First-principles data

Q: What does r2SCAN meta-GGA give for La2MgSn2 (P4/mbm)?
A: The net magnetic moment μ is 0.00 μB per atom.

Task: estimate the r2SCAN meta-GGA result for hexagonal CuH (#186).
Answer: net magnetic moment μ 0.00 μB per atom

Q: What does HSE (33% exact exchange) defect energies in mass action give for InP with Mg impurities at 10^17 cm⁻³, grown at 700 °C under conditions corresponding to 0.7 on a scale from anion-poor (0) to anion-rich (1)?
A: The log10 p (cm^-3) is 16.97 and the log10 of the compensating charge concentration in cm⁻³ is 15.07.

Task: estimate the DFT code (PBEsol) result for InSe: monolayer InSe with 1 Au and 2 O added, and 1 Se removed, structure 2388cd.
Answer: energy difference ΔE with respect to the starting configuration -2.46 eV

Task: estimate the r2SCAN meta-GGA result for tetragonal TaSiAs (#129).
Answer: heat of formation -0.55 eV atom⁻¹

Task: estimate the VASP (PBEsol with hybrid band edges) result for aluminum-doped 4H-SiC with a doping concentration of 10^18.6 cm⁻³, grown at 1800 °C and anion share 0.8.
Answer: log10 p (cm^-3) 16.31, log10 of the compensating charge concentration in cm⁻³ 14.7, solid solubility as log10(atoms/cm³) 19.77 and supersaturation expressed as a chemical potential difference -0.853 eV

Q: What does r2SCAN meta-GGA give for glaserite-type K3YV2O8?
A: The ρ is 3.17 g/cm3, the signed distance to the hull of all other phases (positive above) is 6 meV per atom and the cohesive energy is 5.57 eV atom⁻¹.

Task: estimate the VASP (HSE06 single points, Freysoldt) result for fourfold vacancy beside La and Sr in HfO2 at Δμ(O) = −1 eV (remark: Fermi level 2 eV below the conduction edge).
Answer: ΔE_form 3.36 eV